PW91 predicts that Ta<sub>5</sub>Ti<sub>3</sub>C<sub>4</sub> in P3m1, no. 156 ([0001] axis strained uniaxially by -1%) (remark: doubtful: the average over energy may be far from the value at the Fermi level itself, and can even change the other way) has a density of electronic states g(E) within roughly 0.4 eV on either side of the Fermi level of 0.617 states/eV per atom. DFT-PBE predicts that iron in I4/mmm, no. 139 ([100] axis strained uniaxially by -1.6%) has a density of electronic states g(E) within roughly 0.4 eV on either side of the Fermi level of 1.238 states/eV per atom, a highest spin moment of any atom of 1.564 Bohr magnetons, an E(ε) − E(0) of 4.595 meV/atom and a uniaxial stress σ (positive in tension) of -8.750 GPa. Experimentally, unstrained Fe (γ (fcc)) has an ordered moment of 0.7 μB (for Fe, precipitates in fcc copper, 1.5-4.6 K, neutron diffraction). PBE+D3(BJ) gives TaAsBr in P-3m1, no. 164 a density of electronic states g(E) within roughly 0.4 eV on either side of the Fermi level of 0.462 states/eV per atom. DFT-r2SCAN gives VRu<sub>2</sub>HfO<sub>8</sub> in P-4m2, no. 115 a density of electronic states g(E) within roughly 0.4 eV on either side of the Fermi level of 0.644 states/eV per atom. PBE+D3(BJ) predicts that Cu<sub>3</sub>AuO<sub>8</sub> in Amm2, no. 38 (at 2 GPa) has a density of electronic states g(E) within roughly 0.4 eV on either side of the Fermi level of 0.574 states/eV per atom. optB88-vdW gives NbHf<sub>3</sub>O<sub>8</sub> in Pmm2, no. 25 ([001] axis strained uniaxially by -0.75%) (remark: doubtful) a density of electronic states g(E) within roughly 0.4 eV on either side of the Fermi level of 0.304 states/eV per atom. DFT-r2SCAN predicts that cementite (Fe3C) in Pnma has a density of electronic states g(E) within roughly 0.4 eV on either side of the Fermi level of 0.586 states/eV per atom, a near-E<sub>F</sub> spin polarization of -40.26 % and a highest spin moment of any atom of 2.532 Bohr magnetons. DFT-r2SCAN predicts that Cu<sub>6</sub>SeS<sub>5</sub> in Cm, no. 8 (-0.8% biaxial strain parallel to (010)) has a density of electronic states g(E) within roughly 0.4 eV on either side of the Fermi level of 0.340 states/eV per atom, an E(ε) − E(0) of 1.176 meV/atom and a mean in-plane normal stress in the tension-positive convention of -1.118 GPa.